Computed values

O'3-sodium nickel dioxide / derived from the RPA on the spins' coupling (on r²SCAN+U's orbitals) / RPA stabilization energy of the lowest antiferro- or ferrimagnetic order over FM: 6 meV per magnetic atom